DFT results

We ran DFT-r2SCAN on SrRhCuIn (No. 160) and found that its Rh 4d electron count per atom (filled states) is 8.7, its EF-referenced center of mass of the occupied Rh 4d partial DOS is -1.93 eV, its Cu 3d electron count per atom (filled states) is 9.8, its EF-referenced center of mass of the occupied Cu 3d partial DOS is -3.01 eV, its In 5s electron count per atom (filled states) is 1.4 and its EF-referenced center of mass of the occupied In 5s partial DOS is -6.12 eV.
When Mn3C2 (No. 167) is calculated with DFT-r2SCAN, the D(EF) is 0.24 per eV per atom.
When HfPd9Ga2 (No. 123) is calculated with DFT-r2SCAN, the closest Pd–Ga contact distance is 2.70 Å, the distance between nearest palladium atoms is 2.74 Å and the closest Hf–Pd contact distance is 2.79 Å.
We ran DFT-r2SCAN on CaMg2Zn6 (No. 191) and found that its absorption cross section per unit volume of a small sphere in water from 400 to 700 nm is 12 μm²/μm³ and its absorption cross section per unit volume of a small sphere in water from 700 to 1350 nm is 1.9 μm²/μm³.
When Sc3PdAl12 (P4/mmm) is calculated with DFT-r2SCAN, the ρλ product along the least favorable axis is 32.6 ×10⁻¹⁶ Ω m².
When Rb3HTe (No. 221) is calculated with r2SCAN+rVV10, the average Bader volume of Rb is 29.6 Å^3, the average Bader volume of H is 15.0 Å^3 and the average Bader volume of Te is 66.5 Å^3.
We ran r2SCAN+rVV10 on Na2Sr5Cl12 (No. 12) and found that its energy offset between the first and second valence bands is 0.02 eV.
When La2Ni3PdGe4 (No. 115) is calculated with DFT-r2SCAN, the V/N is 17.6 Å³ per atom.
When RbSrInCl6 (No. 163) is calculated with r2SCAN+rVV10, the average Bader volume of Rb is 28.9 Å^3, the average Bader volume of Sr is 19.2 Å^3, the average Bader volume of In is 13.6 Å^3 and the average Bader volume of Cl is 36.3 Å^3.
We ran r2SCAN shifted to the HSE06 gap on K4IO5 (No. 79) and found that its theoretical excess of the optical onset over the energy gap is 0.13 eV, its photon energy at which the direct absorption coefficient reaches 10 μm⁻¹ is 3.32 eV, its direct absorption coefficient at 589 nm is 0.00 per μm and its limiting efficiency of a 0.5-micrometre-thick solar cell based on the direct absorption spectrum is 6.6 %.
When Mg2Zr3Rh3 (No. 193) is calculated with DFT-r2SCAN, the average Bader volume of Mg is 5.6 Å^3, the average Bader volume of Zr is 16.3 Å^3 and the average Bader volume of Rh is 28.2 Å^3.
When Ba2GeSb2 (No. 12) is calculated with r2SCAN+rVV10, the closest Ge–Sb contact distance is 2.69 Å, the closest Ba–Ge contact distance is 3.21 Å and the closest Ba–Sb contact distance is 3.46 Å.